Simulation summary

r2SCAN run on Sc5SiS4 (I4/m), Ni substituting for Si, 1 in 4 finished: near-Fermi-level density of states (DOS, window half-width ≈ 0.4 eV) = 0.397 states/eV per atom
r2SCAN run on ordered Hf0.5Zr0.5V2 (F-43m), Na_Hf center, 1-in-4 replacement finished: near-Fermi-level density of states (DOS, window half-width ≈ 0.4 eV) = 1.440 states/eV per atom
r2SCAN run on TiNb2Ge2 (P4/mbm), neutral V_Nb center, 30 atoms/cell finished: near-Fermi-level density of states (DOS, window half-width ≈ 0.4 eV) = 0.445 states/eV per atom
r2SCAN run on Ti3NbGe5Si3 (P2), Zn_Ge center (next to 4 Ge, 1 Nb, 5 Si and 4 Ti), 1-in-15 replacement finished: near-Fermi-level density of states (DOS, window half-width ≈ 0.4 eV) = 0.336 states/eV per atom
HSE06 run on Ta2NbW4 (Cm) finished: near-Fermi-level density of states (DOS, window half-width ≈ 0.4 eV) = 0.557 states/eV per atom
HSE06 run on Y2PtSi3 (P6/mmm) finished: near-Fermi-level density of states (DOS, window half-width ≈ 0.4 eV) = 0.274 states/eV per atom
MS2 run on YbNi2AsP (Fmm2) finished: near-Fermi-level density of states (DOS, window half-width ≈ 0.4 eV) = 0.526 states/eV per atom
r2SCAN run on Ti4Pd (I4/mmm) finished: near-Fermi-level density of states (DOS, window half-width ≈ 0.4 eV) = 1.209 states/eV per atom
BEEF-vdW run on Zr5Ge3 (P63/mcm), Ta_Zr center (15-fold site), 1-in-20 replacement finished: near-Fermi-level density of states (DOS, window half-width ≈ 0.4 eV) = 0.592 states/eV per atom
r2SCAN run on BaIr4Si4 (I4/m) finished: near-Fermi-level density of states (DOS, window half-width ≈ 0.4 eV) = 0.257 states/eV per atom
LDA run on Ru2FeAl (R-3m), Au_Ru center, 1-in-16 replacement finished: near-Fermi-level density of states (DOS, window half-width ≈ 0.4 eV) = 0.947 states/eV per atom, spin polarization near EF = 1.90 %, total magnetization of the cell = 0.648 μB, highest spin moment of any atom = 2.628 μB
r2SCAN run on cubic BaNbO3, Cs_Ba center, 1-in-8 replacement finished: near-Fermi-level density of states (DOS, window half-width ≈ 0.4 eV) = 0.270 states/eV per atom
rVV10 run on ordered Hf0.5Ti0.5S0.25Se1.75 (P3m1) (remark: doubtful: the average over energy may be far from the value at the Fermi level itself, and can even change the other way) finished: near-Fermi-level density of states (DOS, window half-width ≈ 0.4 eV) = 0.289 states/eV per atom
PBEsol run on WPtAg (P4/nmm) finished: near-Fermi-level density of states (DOS, window half-width ≈ 0.4 eV) = 0.414 states/eV per atom
PBEsol run on ordered Mg0.75Zn0.25Pt (I4/mmm), neutral V_Zn center, 32 atoms/cell finished: near-Fermi-level density of states (DOS, window half-width ≈ 0.4 eV) = 0.251 states/eV per atom
HSE06 run on Ba4Ag3Cu (Pmm2), neutral V_Ba center (next to 3 Ag and 4 Cu), 32 atoms/cell finished: near-Fermi-level density of states (DOS, window half-width ≈ 0.4 eV) = 0.612 states/eV per atom
r2SCAN run on TiWN2 (P3m1), neutral Ti-on-W antisite (site 1 of 2), 32-atom cell finished: near-Fermi-level density of states (DOS, window half-width ≈ 0.4 eV) = 0.527 states/eV per atom
MVS run on Hf2PtAl2 (P4/mbm), neutral Pt_i center, 40 atoms/cell finished: near-Fermi-level density of states (DOS, window half-width ≈ 0.4 eV) = 0.270 states/eV per atom
r2SCAN run on AgCd (Pm-3m) finished: near-Fermi-level density of states (DOS, window half-width ≈ 0.4 eV) = 0.248 states/eV per atom
r2SCAN run on Y2Rh3Si (P63/mmc) finished: near-Fermi-level density of states (DOS, window half-width ≈ 0.4 eV) = 0.488 states/eV per atom
HSE06 run on BaCa2LaAg4 (R-3m), neutral Ca_La center, 32 atoms/cell finished: near-Fermi-level density of states (DOS, window half-width ≈ 0.4 eV) = 0.594 states/eV per atom
r2SCAN run on ZrNbSb (I4/mmm), neutral Zr_Nb center, 30 atoms/cell finished: near-Fermi-level density of states (DOS, window half-width ≈ 0.4 eV) = 0.500 states/eV per atom
PBEsol run on Sc2Rh4ZnSn (R-3m), Al_Zn center, 1-in-4 replacement finished: near-Fermi-level density of states (DOS, window half-width ≈ 0.4 eV) = 0.417 states/eV per atom
EV93 run on Sr3AuIn3Ge2 (P31m) finished: near-Fermi-level density of states (DOS, window half-width ≈ 0.4 eV) = 0.251 states/eV per atom
HSE06 run on Au4Cu (I4/mmm), In_Au center (next to 8 Au and 4 Cu), 1-in-20 replacement (remark: doubtful: the k-mesh, or the interpolation on it, may be too coarse) finished: near-Fermi-level density of states (DOS, window half-width ≈ 0.4 eV) = 0.223 states/eV per atom
rSCAN run on Nb2Mo2AlC3 (P63/mmc), P substituting for C (next to 3 Mo and 3 Nb), 16.7% P finished: near-Fermi-level density of states (DOS, window half-width ≈ 0.4 eV) = 0.518 states/eV per atom
HSE06 run on Ca2PtGe2 (C2/m), neutral Ge vacancy (4-fold site), 30-atom cell finished: near-Fermi-level density of states (DOS, window half-width ≈ 0.4 eV) = 0.341 states/eV per atom
TPSS run on Nb3WSi2C6 (P3m1), Ta_Nb center (site 1 of 3), 1-in-9 replacement finished: near-Fermi-level density of states (DOS, window half-width ≈ 0.4 eV) = 0.432 states/eV per atom
HSE06 run on DyNi2P2 (I4/mmm) finished: near-Fermi-level density of states (DOS, window half-width ≈ 0.4 eV) = 0.238 states/eV per atom, spin polarization near EF = 1.31 %, highest spin moment of any atom = 5.032 μB
r2SCAN run on MnNi2Zn (Fm-3m), Co_Ni center, 1-in-16 replacement finished: near-Fermi-level density of states (DOS, window half-width ≈ 0.4 eV) = 0.320 states/eV per atom, spin polarization near EF = 6.11 %, total magnetization of the cell = 39.46 μB, highest spin moment of any atom = 3.696 μB
LDA (VWN) run on Nb2WSi6 (C222), Al_Si center (next to 2 Nb, 9 Si and 3 W), dopant: Al, 16.7% finished: near-Fermi-level density of states (DOS, window half-width ≈ 0.4 eV) = 0.329 states/eV per atom
HSE06 run on V6MoAl (Amm2) finished: near-Fermi-level density of states (DOS, window half-width ≈ 0.4 eV) = 0.751 states/eV per atom